DFT results

Compound	Space group	System	Method	Remark	Result
cleavage of the Zr–O bond by H2O2 (O–O bond retained) in water for the ZrF3-OZr(OH)3 cluster model of ZrO2	-	plus 3 explicit H2O, etchant conc. 1 M, route beginning with attachment of the incoming group to the metal	PBE0-D3(BJ)/SMD//B3LYP-D4	this method missed its lab check; includes the metal's uptake of water; the metal may hold too few waters; forms with a further bridge, which can be much lower, were left out	reactant-complex free energy at 25 °C, referenced to the free reactants -68.1 kJ mol⁻¹; ΔG_TS1 relative to the sum of the isolated reactants (Zr–O bond making, T = 25 °C) -40.0 kJ mol⁻¹; Gibbs free energy of the first intermediate (bond intact, new non-water ligand on the metal) relative to the separated reactants at 25 °C -71.1 kJ mol⁻¹; Gibbs free energy change from the isolated reactants to the second transition state (hydrogen transfer) at 25 °C -72.0 kJ mol⁻¹; G(INT2) − G(separated reactants) at 25 °C (bond intact, new non-aqua ligand on the metal) -92.6 kJ mol⁻¹
diamond cubic Si	Fd-3m	Zn on Si's site next to interstitial Cr, charge +1, spin 3/2, about C3v symmetry, nucleus: Zn with 4 Si at 2.28 to 2.55 Å and 1 Cr at 2.45 Å, part of the defect, 2.45 Å from the atom with the most spin	HSE06 hybrid DFT	may be spin-contaminated	quadrupole coupling constant of ⁶⁷Zn -50.4 MHz; nuclear quadrupole coupling asymmetry η 0.00; atomic spin population (Voronoi partitioning) -0.141 electrons; PAW-sphere s spin population of the atom -0.002 electrons; p-projected spin magnetization within the atom's PAW sphere -0.071 electrons; d-orbital spin population in the atom's PAW sphere 0.001 electrons